DFT results

diamond (Fd-3m structure) in which boron substitutes for 3.12% of the carbon atoms (5.5×10²¹ impurities per cubic centimeter), neutral dopants in a periodic supercell, lattice constants fixed at the undoped r2SCAN values, -43m site symmetry by r2SCAN (remark: not checked against measurements) → average distance from B to its nearest neighbors 1.583 Å, B offset from the regular lattice position 0.00 Å, mean nearest-neighbour distance at the substitution site in the pristine host 1.541 Å